Calculated properties

Within HSE06 hybrid DFT, TbCsS2 (R-3m, #166) is found to have a calculated band gap of 2.86 eV.